Mg<sub>4</sub>Pt<sub>3</sub> (R-3m) / PET-OMAD-S (machine-learned potential) / formation energy: -0.7 eV/atom
In<sub>2</sub>F<sub>3</sub> (C2/m) / PET-MAD-S 1.6 (machine-learned potential) / formation energy: -2.3 eV/atom
InGa<sub>3</sub>Se<sub>3</sub>S (Pm) / r2SCAN+D3(BJ) / formation energy: -0.7 eV/atom
IrNi<sub>6</sub>Cu<sub>2</sub>Ag<sub>3</sub> (Immm) / PET-OMat-S (machine-learned potential) / formation energy: 0.2 eV/atom
Ca<sub>2</sub>SiO<sub>4</sub> (C2/c) / HSE06 / formation energy: -3.1 eV/atom; vs measured: Ca2SiO4 (β, P21/c): formation enthalpy = -543.7 kcal/mol (298 K)
HfZrNbN<sub>2</sub> (R3m) / LDA (remark: doubtful: it includes the strain energy of another functional's geometry) / formation energy: -1.7 eV/atom
InGeTe<sub>3</sub> (P-31m) / SG4 (remark: doubtful: it includes the strain energy of another functional's geometry) / formation energy: -0.1 eV/atom
Ga3Al2P5 (C2) / r2SCAN+D3(BJ) (remark: doubtful: it includes the strain energy of another functional's geometry) / formation energy: -0.6 eV/atom
Ta<sub>2</sub>MoN<sub>3</sub> (P-6m2) / r²SCAN / formation energy: -1.0 eV/atom
Cd<sub>4</sub>MgZn<sub>3</sub>O<sub>8</sub> (P1) / WC (remark: doubtful: it includes the strain energy of another functional's geometry) / formation energy: -1.4 eV/atom
Ir<sub>5</sub>Rh<sub>2</sub>Co<sub>7</sub> (P3m1) / PBEsol / formation energy: 0.1 eV/atom
IrGa<sub>2</sub>O<sub>6</sub> (Pnnm) / PBEsol / formation energy: -1.3 eV/atom